Calculated properties

[DFT-r2SCAN] BiTi2(100) slab (space group #139), t_film = 6.1 Å: work function φ = 4.05 eV
[DFT-HSE06] ScNi2P2 (space group I4/mmm), (100) surface, 3.7 Å film: work function φ = 4.09 eV
[DFT-r2SCAN] cobalt monoxide(11-20) slab (space group #186), t_film = 8.6 Å (remark: not the ground state; doubtful): work function φ = 5.13 eV [measured: CoO (Fm-3m): work function 4.6 eV (photoemission spectroscopy)]
[DFT-PBEsol] NbIrB3 (space group Cmcm), (001) surface, 6.3 Å film: work function φ = 5.14 eV
[HSE06+D3(BJ)] PtHf3S4Te4 (space group #10), ultrathin sheet, 2 layers thick: work function φ = 4.92 eV
[WC] MgLaPd2Al (space group P4/nmm), (100) surface, 10.7 Å film: work function φ = 3.10 eV
[DFT (LDA)] Y3Sb2S(10-10) slab (space group #164), t_film = 14.4 Å: work function φ = 3.66 eV
[DFT-r2SCAN] AgPdSr2(110) slab (space group #225), t_film = 10.6 Å: work function φ = 2.42 eV
[DFT-PBEsol] RhTiAs, slab cut parallel to the (110) plane, approximately 8 Å thick, indexed in the ordered unit cell, with Sb on the outermost As sites: work function φ = 4.31 eV
[DFT-r2SCAN] ZnPt7Si2(100) slab (space group #139), t_film = 3.9 Å: work function φ = 5.21 eV
[BEEF-vdW] PtIrGe2(001) slab (space group #11), t_film = 6.2 Å: work function φ = 4.69 eV
[DFT-PBEsol] YTi2Al4 (space group I4/mmm), (100) surface, 3.4 Å film: work function φ = 4.48 eV
[DFT-HSE06] Ti2Al3 (space group I4/mmm), (100) surface, 8.3 Å film: work function φ = 3.68 eV
[DFT-PBEsol] Cu3Ni2Y2(100) slab (space group #12), t_film = 13.2 Å: work function φ = 3.20 eV
[DFT-r2SCAN] SnCuPdCo(11-20) slab (space group #156), t_film = 3.9 Å: work function φ = 4.26 eV
[HISS+SOC] GaInLa2(110) slab (space group #123), t_film = 5.4 Å (remark: doubtful): work function φ = 2.90 eV
[DFT-PBEsol] ScNi2Zn (space group P4/mmm), (110) surface, 8.8 Å film: work function φ = 4.05 eV
[GAM] MnPt5Ni6 (space group Cmmm), (010) surface, 16.8 Å film: work function φ = 4.95 eV
[TM] SnHf2, slab cut parallel to the (001) plane, ~14 Å thick, outermost Hf replaced by Nb: work function φ = 3.70 eV
[DFT-r2SCAN] PtRu6Nb5(001) slab (space group #71), t_film = 19.0 Å: work function φ = 4.57 eV
[optPBE-vdW] WTiSi4(001) slab (space group #12), t_film = 14.1 Å: work function φ = 4.76 eV
[HISS] Nb4MoGe3 (space group I4/mcm), (101) surface, 11.3 Å film: work function φ = 4.06 eV
[DFT-PBEsol] NbGeTe4, ultrathin sheet: work function φ = 4.45 eV
[DFT-HSE06] CrNb2TaN2(100) slab (space group #129), t_film = 6.1 Å: work function φ = 3.56 eV